When Ti2InN (P63/mmc) is calculated with r2SCAN, the relative spread of the superconducting gap over the Fermi surface (r2SCAN, with any SOC correction) is 118 %, the London magnetic penetration depth of the defect-free crystal (r2SCAN plus any SOC correction) is 70 nm, the clean-limit coherence length (r2SCAN, with any SOC correction) is 306 nm, the λ × mean-squared phonon energy from r2SCAN (SOC correction included, if any) is 543 meV² and the r2SCAN logarithmically averaged phonon energy ħω_log, with the spin-orbit coupling correction if any is 27.7 meV.
When tetragonal ZrY$_{4}$N$_{5}$ (I4/mmm) is calculated with r2SCAN, the relative spread of the superconducting gap over the Fermi surface (r2SCAN, with any SOC correction) is 484 %, the London magnetic penetration depth of the defect-free crystal (r2SCAN plus any SOC correction) is 58 nm, the clean-limit coherence length (r2SCAN, with any SOC correction) is 1284 nm, the λ × mean-squared phonon energy from r2SCAN (SOC correction included, if any) is 634 meV² and the r2SCAN logarithmically averaged phonon energy ħω_log, with the spin-orbit coupling correction if any is 32.4 meV.